DFT results

Y3Au2Al7 (R-3m) / PET-MAD-S 1.6 (machine-learned potential) (remark: without LO-TO splitting) / maximum zone-center phonon frequency (no LO-TO splitting): 375 cm-1
Zr<sub>2</sub>MoAu (P4/mmm) / MACE-MPA-0 (machine-learned potential) (remark: without LO-TO splitting) / maximum zone-center phonon frequency (no LO-TO splitting): 172 cm-1
Ba<sub>3</sub>Pb<sub>4</sub> (Immm) / MACE-MPA-0 (machine-learned potential) (remark: without LO-TO splitting) / maximum zone-center phonon frequency (no LO-TO splitting): 109 cm-1
Pd<sub>2</sub>Fe<sub>3</sub>Co<sub>2</sub> (Imm2) / MACE-MPA-0 (machine-learned potential) (remark: without LO-TO splitting) / maximum zone-center phonon frequency (no LO-TO splitting): 223 cm-1